DFT results

GeSb2Se4, sheet | LDA (remark: doubtful) | ionization potential (IP): 5.85 eV
InSbSe2Te, two-dimensional structure, bilayer, 0° twist, Te atop Se | RPBE+D3 (remark: doubtful) | ionization potential (IP): 5.56 eV
tin sulfide SnS2, two-dimensional structure, bilayer, 0° twist, S atop Sn | PBEsol+D3 | ionization potential (IP): 6.80 eV
STeW, two-dimensional structure, bilayer, 0° twist, S atop W | r2SCAN (remark: doubtful) | ionization potential (IP): 3.16 eV